First-principles data

According to r2SCAN with half a core hole, an O atom (of a hydroxyl; neighbours Zn at 2.12 Å (which has 4 O), In at 2.29 Å (5 O), In at 2.60 Å (6 O); H at 0.986 Å; 0.99 Å from the defect) at interstitial H (charge +1; as a hydroxyl; nearest metals Zn at 2.6 Å, Zn at 2.6 Å, In at 2.8 Å, In at 2.9 Å and Ga at 3.2 Å) in low-density a-InGaZnO$_{4}$ (ρ = 5.24 g/cm³) (1 eV broadening, energy scale calibrated to ZnO's measured peak) (remark: not checked against measurements; a learned potential made the glass) has an O K-edge absorption intensity at the top of peak 1 of 3 (as a cross section) of 0.76 Mb, an O K-edge XAS peak cross-section (peak 2 of 3) of 0.90 Mb and a peak absorption cross section σ$_{peak}$ at the oxygen K edge (3rd peak out of 3) of 1.45 Mb.